Simulation summary

1. HBr-adsorbed anatase TiO2(001) (5.5 HBr/nm², initially bare), removal of one surface atom as H2O(g), A = 1.28 nm² per surface cell: RPBE//r2SCAN+rVV10 (remark: not checked against measurements; a rebuilt layer, which a real surface needn't reach; an upper bound; the starting surface has a lower form) removal energy at the easiest site found, with any ligands taken from the surface 0.14 eV
2. Ge(111) with one H on every top Ge atom after H→Cl exchange of 7.2 per nm², removal of one surface atom as GeCl(g), A = 1.25 nm² per surface cell: rev-vdW-DF2//r2SCAN+rVV10 (remark: not checked against measurements; an upper bound) removal energy at the easiest site found, with any ligands taken from the surface 3.53 eV
3. initially bare ZrN(100) after substitution of 1.2 N per nm², each by 2 O, removal of one surface atom as Zr(g), A = 0.84 nm² per surface cell: rev-vdW-DF2//r2SCAN+rVV10 (remark: not checked against measurements; an upper bound) removal energy at the easiest site found, with any ligands taken from the surface 8.80 eV
4. tetragonal SrTiO3(001) with a TiO2 top layer, originally bare, after O-to-Cl substitution of 2.5 O per nm² at 2 Cl per replaced O, removal of one surface atom as TiCl4(g), A = 1.21 nm² per surface cell: RPBE//r2SCAN+rVV10 (remark: not checked against measurements; an upper bound) removal energy at the easiest site found, with any ligands taken from the surface 2.42 eV
5. GaAs (110) surface, bare before adsorption, with 17.7 × 10¹⁴ O atoms/cm² adsorbed, removal of one surface atom as GaO(g), A = 1.35 nm² per surface cell: rev-vdW-DF2//r2SCAN+rVV10 (remark: not checked against measurements; a rebuilt layer, which a real surface needn't reach; an upper bound) removal energy at the easiest site found, with any ligands taken from the surface 5.63 eV
6. 4H-SiC(000-1):H (1 ML H on the top C layer) after substitution of 12.2 H nm⁻² by Cl, removal of one surface atom as SiCl4(g), A = 0.98 nm² per surface cell: rev-vdW-DF2//r2SCAN+rVV10 (remark: not checked against measurements; a rebuilt layer, which a real surface needn't reach; an upper bound; on the hexagonally stacked one of this polytype's two terraces) removal energy at the easiest site found, with any ligands taken from the surface 5.60 eV